Relaxed structures from a DFT study of B on Ge's site at the 90° Shockley partial in Ge (Fd-3m)

They can include metastable forms and reference structures, such as a clean host or a free molecule. Learned potentials proposed many of the starting structures, and made any amorphous part.

The defect in the dipole's cell (BGe575, charge -1), relaxed in r2SCAN:
576
Lattice="19.6666 -19.7399 -0.006 21.9507 19.7399 -0.0039 0 0 16.0607" pbc="T T T"
Ge 17.18 -13.567 0.049
Ge 24.105 -13.557 0.04
Ge 19.492 -12.74 0.038
Ge 26.372 -12.686 0.029
Ge 12.455 -10.283 0.036
Ge 19.462 -10.277 -0.006
Ge 14.794 -9.448 0
Ge 32.075 6.05 0.047
Ge 27.411 9.458 -0.002
Ge 29.751 10.291 0.033
Ge 22.702 12.749 0.037
Ge 18.084 13.58 0.044
Ge 25.015 13.569 0.048
Ge 17.93 16.03 0.044
Ge 21.934 -16.855 0.102
Ge 17.278 -16.031 0.091
Ge 7.796 -6.943 0.057
Ge 10.129 -6.039 0.051
Ge 10.117 -3.516 0.073
Ge 5.265 -2.868 0.116
Ge 36.925 2.853 0.098
Ge 9.04 3.033 0.117
Ge 32.086 3.53 0.064
Ge 4.537 3.73 0.102
Ge 34.408 6.952 0.05
Ge 24.907 16.03 0.093
Ge 20.216 16.86 0.079
Ge 39.608 -0.418 0.19
Ge 2.578 0.423 0.203
Ge 37.246 0.384 0.236
Ge 4.934 -0.406 0.269
Ge 32.78 -0.744 0.486
Ge 9.485 0.654 0.55
Ge 30.399 -0.681 1.466
Ge 11.862 0.671 1.492
Ge 29.949 -3.055 1.837
Ge 16.45 -0.411 1.763
Ge 23.41 -0.403 1.823
Ge 18.811 0.419 1.825
Ge 25.774 0.42 1.757
Ge 29.778 -10.219 1.935
Ge 32.094 -7.08 1.921
Ge 25.235 -6.986 1.939
Ge 20.668 -6.16 1.942
Ge 27.536 -6.184 1.914
Ge 20.783 -3.697 1.9
Ge 27.626 -3.746 1.863
Ge 13.731 -3.627 1.899
Ge 16.136 -2.861 1.893
Ge 23.118 -2.856 1.888
Ge 19.099 2.872 1.887
Ge 26.079 2.871 1.888
Ge 12.307 3.053 1.863
Ge 28.484 3.632 1.891
Ge 21.433 3.712 1.898
Ge 14.62 3.763 1.876
Ge 14.677 6.204 1.916
Ge 21.54 6.174 1.94
Ge 16.972 7.023 1.934
Ge 10.121 7.106 1.937
Ge 12.434 10.246 1.939
Ge 22.954 -12.731 2.041
Ge 15.97 -10.275 2.011
Ge 22.919 -10.274 1.994
Ge 18.3 -9.454 1.997
Ge 11.288 -9.422 2.045
Ge 25.21 -9.431 1.98
Ge 18.337 -6.988 1.953
Ge 11.302 -6.911 2.047
Ge 34.365 -6.232 2.03
Ge 13.663 -6.113 1.96
Ge 34.278 -3.802 2.019
Ge 28.545 6.12 1.955
Ge 7.85 6.259 2.048
Ge 30.904 6.92 2.042
Ge 23.872 6.999 1.951
Ge 30.918 9.43 2.043
Ge 16.985 9.476 1.967
Ge 23.903 9.465 1.995
Ge 19.284 10.293 1.993
Ge 26.234 10.282 2.01
Ge 19.24 12.747 2.037
Ge 26.206 12.756 2.05
Ge 21.533 13.574 2.05
Ge 18.475 -16.853 2.107
Ge 20.766 -16.02 2.1
Ge 13.668 -13.599 2.065
Ge 20.661 -13.563 2.052
Ge 15.992 -12.751 2.051
Ge 6.582 -6.144 2.07
Ge 6.499 -3.668 2.11
Ge 36.512 -2.902 2.1
Ge 8.82 -2.767 2.121
Ge 33.379 2.748 2.099
Ge 5.686 2.897 2.121
Ge 35.696 3.66 2.093
Ge 7.908 3.827 2.113
Ge 21.401 16.03 2.083
Ge 23.701 16.856 2.102
Ge 1.46 -0.418 2.201
Ge 40.727 0.423 2.19
Ge 36.163 -0.449 2.29
Ge 6.045 0.445 2.302
Ge 33.776 0.294 2.439
Ge 8.427 -0.323 2.486
Ge 12.929 -0.308 3.574
Ge 29.308 0.305 3.551
Ge 26.902 -0.418 3.735
Ge 15.328 0.43 3.745
Ge 19.932 -0.413 3.84
Ge 22.288 0.429 3.837
Ge 28.63 -9.442 3.946
Ge 28.637 -7.024 3.927
Ge 30.954 -6.327 3.923
Ge 24.122 -6.144 3.942
Ge 30.961 -3.926 3.891
Ge 17.288 -3.695 3.907
Ge 24.241 -3.685 3.894
Ge 19.651 -2.869 3.905
Ge 26.566 -2.865 3.864
Ge 12.557 -2.759 3.898
Ge 29.656 2.759 3.888
Ge 15.669 2.878 3.874
Ge 22.567 2.884 3.901
Ge 17.986 3.709 3.896
Ge 24.929 3.707 3.902
Ge 11.256 3.935 3.897
Ge 18.085 6.172 3.938
Ge 11.261 6.338 3.932
Ge 13.576 7.042 3.931
Ge 13.577 9.461 3.949
Ge 26.37 -12.688 4.044
Ge 19.464 -10.274 4.009
Ge 26.341 -10.253 3.993
Ge 14.794 -9.45 4.015
Ge 21.775 -9.444 3.996
Ge 14.826 -6.964 3.972
Ge 21.811 -6.983 3.954
Ge 17.181 -6.163 3.955
Ge 25.028 6.174 3.953
Ge 20.399 7.001 3.952
Ge 27.383 6.971 3.968
Ge 20.427 9.461 3.995
Ge 27.411 9.457 4.013
Ge 15.865 10.277 3.995
Ge 22.739 10.287 4.007
Ge 29.751 10.29 4.049
Ge 15.828 12.71 4.045
Ge 21.932 -16.856 4.116
Ge 17.285 -16.024 4.107
Ge 17.183 -13.562 4.064
Ge 24.103 -13.558 4.055
Ge 19.495 -12.737 4.053
Ge 12.455 -10.287 4.05
Ge 7.795 -6.944 4.073
Ge 10.128 -6.04 4.067
Ge 10.115 -3.517 4.089
Ge 33.182 -3.026 4.09
Ge 5.26 -2.869 4.129
Ge 36.93 2.871 4.12
Ge 9.038 3.03 4.132
Ge 32.095 3.512 4.073
Ge 4.535 3.729 4.117
Ge 32.079 6.038 4.058
Ge 34.409 6.946 4.064
Ge 22.701 12.75 4.051
Ge 18.098 13.568 4.057
Ge 25.014 13.569 4.063
Ge 17.989 16.019 4.108
Ge 24.9 16.03 4.104
Ge 20.259 16.862 4.115
Ge 39.621 -0.416 4.21
Ge 2.575 0.421 4.216
Ge 4.931 -0.408 4.284
Ge 37.268 0.412 4.272
Ge 32.733 -0.652 4.541
Ge 9.484 0.651 4.566
Ge 30.361 -0.661 5.497
Ge 11.861 0.67 5.507
Ge 16.449 -0.409 5.778
Ge 23.413 -0.403 5.836
Ge 18.81 0.422 5.84
Ge 25.777 0.419 5.77
Ge 32.088 -7.086 5.949
Ge 27.538 -6.182 5.931
Ge 20.791 -3.696 5.915
Ge 27.605 -3.743 5.89
Ge 13.73 -3.627 5.914
Ge 29.919 -3.041 5.878
Ge 16.135 -2.86 5.907
Ge 23.131 -2.857 5.903
Ge 19.096 2.878 5.903
Ge 26.081 2.87 5.901
Ge 12.306 3.051 5.879
Ge 28.485 3.631 5.905
Ge 21.433 3.713 5.913
Ge 14.619 3.76 5.892
Ge 14.676 6.2 5.934
Ge 15.972 -10.273 6.027
Ge 22.919 -10.274 6.01
Ge 29.776 -10.222 5.952
Ge 18.302 -9.453 6.012
Ge 25.21 -9.431 5.997
Ge 18.339 -6.986 5.968
Ge 25.236 -6.985 5.955
Ge 20.67 -6.159 5.957
Ge 13.662 -6.114 5.975
Ge 28.546 6.117 5.969
Ge 21.539 6.175 5.956
Ge 16.976 7.008 5.957
Ge 23.87 7 5.966
Ge 10.12 7.104 5.952
Ge 16.994 9.452 5.999
Ge 23.901 9.466 6.011
Ge 12.433 10.24 5.958
Ge 19.287 10.288 6.011
Ge 26.232 10.282 6.024
Ge 18.476 -16.851 6.125
Ge 20.767 -16.019 6.116
Ge 13.67 -13.592 6.083
Ge 20.661 -13.562 6.068
Ge 15.995 -12.748 6.067
Ge 22.954 -12.73 6.057
Ge 11.288 -9.426 6.059
Ge 11.302 -6.913 6.061
Ge 34.359 -6.241 6.058
Ge 6.579 -6.144 6.085
Ge 34.294 -3.81 6.12
Ge 6.492 -3.669 6.126
Ge 36.519 -2.891 6.126
Ge 8.816 -2.768 6.136
Ge 33.384 2.766 6.126
Ge 5.684 2.896 6.136
Ge 35.701 3.671 6.116
Ge 7.907 3.826 6.128
Ge 7.849 6.258 6.063
Ge 30.908 6.911 6.056
Ge 30.919 9.425 6.056
Ge 19.245 12.743 6.058
Ge 26.204 12.757 6.066
Ge 21.538 13.572 6.068
Ge 21.425 16.028 6.117
Ge 23.716 16.857 6.126
Ge 1.464 -0.418 6.22
Ge 40.733 0.425 6.212
Ge 36.164 -0.439 6.306
Ge 6.042 0.443 6.317
Ge 8.424 -0.324 6.502
Ge 33.784 0.323 6.484
Ge 12.929 -0.308 7.59
Ge 29.292 0.313 7.582
Ge 26.893 -0.416 7.757
Ge 15.328 0.43 7.761
Ge 28.638 -7.021 7.945
Ge 30.953 -6.321 7.949
Ge 30.964 -3.92 7.916
Ge 17.288 -3.695 7.92
Ge 24.243 -3.685 7.919
Ge 19.65 -2.869 7.916
Ge 26.569 -2.863 7.899
Ge 12.557 -2.759 7.912
Ge 19.933 -0.413 7.853
Ge 22.289 0.429 7.851
Ge 29.653 2.764 7.907
Ge 15.669 2.877 7.892
Ge 22.568 2.884 7.915
Ge 17.986 3.709 7.917
Ge 24.929 3.706 7.916
Ge 11.257 3.935 7.912
Ge 11.261 6.337 7.948
Ge 13.576 7.042 7.947
Ge 19.464 -10.274 8.025
Ge 26.341 -10.252 8.009
Ge 14.794 -9.45 8.03
Ge 21.776 -9.444 8.013
Ge 28.631 -9.44 7.962
Ge 14.826 -6.964 7.987
Ge 21.812 -6.982 7.97
Ge 17.18 -6.163 7.97
Ge 24.124 -6.144 7.958
Ge 18.085 6.172 7.965
Ge 25.028 6.174 7.967
Ge 20.399 7 7.97
Ge 27.383 6.971 7.981
Ge 13.577 9.461 7.969
Ge 20.426 9.46 8.016
Ge 27.41 9.457 8.027
Ge 15.866 10.276 8.015
Ge 22.739 10.287 8.026
Ge 21.932 -16.856 8.133
Ge 17.285 -16.024 8.126
Ge 17.184 -13.562 8.081
Ge 24.104 -13.557 8.071
Ge 19.495 -12.737 8.07
Ge 26.371 -12.687 8.06
Ge 12.455 -10.287 8.067
Ge 7.795 -6.944 8.086
Ge 10.128 -6.04 8.081
Ge 10.115 -3.516 8.103
Ge 36.93 2.87 8.141
Ge 9.038 3.03 8.147
Ge 32.095 3.51 8.102
Ge 4.536 3.729 8.133
Ge 32.078 6.038 8.079
Ge 34.409 6.946 8.082
Ge 29.751 10.29 8.061
Ge 15.829 12.709 8.071
Ge 22.7 12.749 8.073
Ge 18.099 13.568 8.073
Ge 25.013 13.568 8.081
Ge 17.991 16.019 8.133
Ge 24.899 16.03 8.132
Ge 20.26 16.861 8.137
Ge 33.183 -3.028 8.178
Ge 5.259 -2.869 8.15
Ge 39.62 -0.416 8.226
Ge 2.576 0.422 8.237
Ge 4.932 -0.408 8.302
Ge 37.266 0.41 8.295
Ge 32.735 -0.647 8.569
Ge 9.484 0.652 8.58
Ge 30.363 -0.657 9.516
Ge 11.861 0.671 9.523
Ge 16.45 -0.411 9.793
Ge 25.773 0.422 9.792
Ge 27.541 -6.177 9.95
Ge 20.783 -3.696 9.928
Ge 27.634 -3.738 9.921
Ge 13.73 -3.627 9.928
Ge 29.96 -3.04 9.926
Ge 16.136 -2.86 9.921
Ge 23.119 -2.855 9.917
Ge 23.41 -0.403 9.853
Ge 18.812 0.419 9.855
Ge 19.099 2.873 9.918
Ge 26.079 2.872 9.918
Ge 12.307 3.053 9.895
Ge 28.483 3.634 9.923
Ge 21.434 3.712 9.928
Ge 14.619 3.763 9.908
Ge 15.97 -10.276 10.042
Ge 22.921 -10.273 10.025
Ge 29.779 -10.219 9.968
Ge 18.3 -9.454 10.027
Ge 25.212 -9.428 10.013
Ge 32.094 -7.079 9.972
Ge 18.337 -6.988 9.983
Ge 25.239 -6.982 9.971
Ge 20.668 -6.159 9.972
Ge 13.663 -6.113 9.989
Ge 28.545 6.121 9.985
Ge 14.677 6.203 9.952
Ge 21.541 6.174 9.972
Ge 16.972 7.023 9.98
Ge 23.872 6.999 9.981
Ge 10.121 7.107 9.968
Ge 16.984 9.475 10.034
Ge 23.903 9.465 10.027
Ge 12.434 10.247 9.975
Ge 19.284 10.293 10.028
Ge 26.233 10.281 10.04
Ge 18.475 -16.853 10.143
Ge 20.766 -16.02 10.132
Ge 13.667 -13.6 10.101
Ge 20.662 -13.562 10.084
Ge 15.991 -12.751 10.082
Ge 22.955 -12.729 10.073
Ge 11.288 -9.422 10.074
Ge 11.302 -6.911 10.076
Ge 34.366 -6.231 10.085
Ge 6.581 -6.144 10.1
Ge 6.499 -3.669 10.141
Ge 35.696 3.66 10.139
Ge 7.908 3.828 10.143
Ge 7.851 6.26 10.079
Ge 30.904 6.92 10.069
Ge 30.918 9.43 10.07
Ge 19.239 12.746 10.081
Ge 26.206 12.755 10.082
Ge 21.532 13.574 10.087
Ge 34.28 -3.804 10.223
Ge 36.514 -2.907 10.151
Ge 8.82 -2.767 10.151
Ge 1.46 -0.418 10.239
Ge 40.727 0.423 10.232
Ge 33.381 2.744 10.156
Ge 5.686 2.897 10.151
Ge 21.4 16.029 10.154
Ge 23.699 16.855 10.151
Ge 36.164 -0.454 10.325
Ge 6.045 0.445 10.332
Ge 8.427 -0.323 10.518
Ge 33.78 0.292 10.529
Ge 12.929 -0.308 11.605
Ge 29.302 0.315 11.604
Ge 26.898 -0.414 11.775
Ge 15.329 0.43 11.776
Ge 17.287 -3.696 11.935
Ge 24.231 -3.685 11.928
Ge 19.649 -2.87 11.932
Ge 26.551 -2.861 11.905
Ge 12.559 -2.758 11.928
Ge 19.933 -0.415 11.869
Ge 22.288 0.429 11.869
Ge 29.652 2.768 11.925
Ge 15.67 2.877 11.906
Ge 22.568 2.884 11.931
Ge 17.988 3.705 11.93
Ge 24.929 3.707 11.933
Ge 11.258 3.94 11.928
Ge 19.462 -10.276 12.04
Ge 26.344 -10.25 12.025
Ge 14.794 -9.448 12.045
Ge 21.774 -9.445 12.027
Ge 28.634 -9.435 11.978
Ge 14.826 -6.963 12.002
Ge 21.809 -6.984 11.984
Ge 28.642 -7.018 11.96
Ge 30.954 -6.313 11.971
Ge 17.18 -6.163 11.985
Ge 24.12 -6.144 11.972
Ge 31.044 -3.914 11.962
Ge 18.088 6.166 11.975
Ge 25.029 6.174 11.983
Ge 11.264 6.343 11.964
Ge 13.578 7.049 11.964
Ge 20.4 7.001 11.985
Ge 27.383 6.972 11.998
Ge 13.581 9.469 11.986
Ge 20.427 9.462 12.03
Ge 27.411 9.458 12.042
Ge 15.853 10.323 12.05
Ge 22.74 10.286 12.04
Ge 21.935 -16.855 12.148
Ge 17.279 -16.03 12.142
Ge 17.18 -13.566 12.096
Ge 24.106 -13.556 12.087
Ge 19.492 -12.74 12.084
Ge 26.373 -12.684 12.075
Ge 12.455 -10.282 12.081
Ge 7.796 -6.943 12.102
Ge 10.129 -6.039 12.096
Ge 10.117 -3.516 12.118
Ge 32.087 3.529 12.111
Ge 4.538 3.731 12.148
Ge 32.075 6.049 12.089
Ge 34.408 6.952 12.096
Ge 29.751 10.291 12.077
Ge 22.701 12.748 12.087
Ge 15.794 12.769 12.141
Ge 18.082 13.578 12.087
Ge 25.014 13.568 12.096
Ge 24.907 16.03 12.142
Ge 5.265 -2.868 12.163
Ge 39.609 -0.418 12.246
Ge 36.926 2.853 12.163
Ge 9.04 3.034 12.163
Ge 17.927 16.024 12.2
Ge 20.212 16.857 12.175
Ge 4.934 -0.407 12.317
Ge 2.578 0.423 12.25
Ge 37.249 0.387 12.327
Ge 33.31 -3.125 12.41
Ge 32.766 -0.719 12.617
Ge 9.485 0.654 12.596
Ge 30.375 -0.683 13.525
Ge 11.862 0.672 13.537
Ge 16.45 -0.411 13.809
Ge 25.775 0.421 13.808
Ge 20.783 -3.697 13.944
Ge 27.596 -3.748 13.919
Ge 13.731 -3.626 13.944
Ge 29.908 -3.057 13.906
Ge 16.135 -2.86 13.937
Ge 23.119 -2.856 13.933
Ge 23.411 -0.403 13.87
Ge 18.811 0.418 13.871
Ge 19.099 2.872 13.933
Ge 26.079 2.872 13.934
Ge 12.307 3.054 13.909
Ge 28.482 3.636 13.941
Ge 21.434 3.712 13.943
Ge 14.62 3.761 13.922
Ge 22.917 -10.275 14.04
Ge 29.799 -10.195 13.982
Ge 18.301 -9.453 14.042
Ge 25.208 -9.432 14.027
Ge 18.337 -6.987 13.998
Ge 25.232 -6.987 13.985
Ge 32.15 -7.027 13.978
Ge 20.668 -6.159 13.987
Ge 27.531 -6.185 13.961
Ge 13.663 -6.113 14.005
Ge 28.545 6.122 14.002
Ge 14.678 6.201 13.964
Ge 21.541 6.174 13.986
Ge 16.975 7.013 13.987
Ge 23.872 6.999 13.996
Ge 10.131 7.125 13.983
Ge 16.99 9.46 14.03
Ge 23.904 9.465 14.041
Ge 12.458 10.289 13.987
Ge 19.283 10.296 14.042
Ge 20.767 -16.02 14.146
Ge 13.67 -13.587 14.113
Ge 20.66 -13.563 14.098
Ge 15.994 -12.746 14.097
Ge 22.953 -12.731 14.087
Ge 15.972 -10.272 14.057
Ge 11.288 -9.422 14.09
Ge 11.303 -6.911 14.091
Ge 6.582 -6.144 14.116
Ge 34.345 -5.939 14.099
Ge 35.695 3.678 14.146
Ge 7.859 6.27 14.093
Ge 30.904 6.921 14.086
Ge 30.918 9.431 14.087
Ge 26.234 10.282 14.055
Ge 19.234 12.752 14.089
Ge 26.207 12.756 14.096
Ge 21.531 13.572 14.099
Ge 21.42 16.029 14.148
Ge 18.478 -16.853 14.156
B 34.297 -3.82 14.153
Ge 6.5 -3.668 14.156
Ge 36.228 -3.007 14.159
Ge 8.821 -2.766 14.166
Ge 40.73 0.423 14.242
Ge 33.375 2.787 14.157
Ge 5.69 2.902 14.166
Ge 7.913 3.836 14.158
Ge 23.713 16.858 14.157
Ge 36.111 -0.507 14.333
Ge 1.462 -0.417 14.25
Ge 6.047 0.448 14.347
Ge 8.428 -0.322 14.532
Ge 33.775 0.358 14.521
Ge 12.929 -0.308 15.62
Ge 29.311 0.305 15.608
Ge 26.904 -0.417 15.788
Ge 15.329 0.429 15.791
Ge 31.014 -3.923 15.912
Ge 24.231 -3.685 15.945
Ge 33.298 -3.125 15.924
Ge 19.648 -2.87 15.948
Ge 26.552 -2.863 15.919
Ge 12.559 -2.758 15.944
Ge 19.932 -0.415 15.885
Ge 22.287 0.429 15.883
Ge 29.654 2.761 15.936
Ge 15.67 2.876 15.921
Ge 22.568 2.884 15.947
Ge 17.988 3.705 15.944
Ge 24.929 3.707 15.948
Ge 11.258 3.94 15.942
Ge 26.342 -10.252 16.038
Ge 21.773 -9.446 16.042
Ge 28.632 -9.439 15.989
Ge 14.826 -6.963 16.018
Ge 21.808 -6.984 16
Ge 28.636 -7.023 15.972
Ge 30.948 -6.321 15.959
Ge 17.18 -6.163 16.001
Ge 24.12 -6.145 15.987
Ge 17.286 -3.695 15.951
Ge 18.088 6.167 15.988
Ge 25.029 6.174 15.999
Ge 11.264 6.342 15.977
Ge 13.578 7.049 15.975
Ge 20.4 7.001 15.999
Ge 27.383 6.973 16.014
Ge 13.58 9.468 15.992
Ge 20.428 9.462 16.041
Ge 15.854 10.32 16.022
Ge 15.799 12.765 16.041
Ge 22.74 10.286 16.054
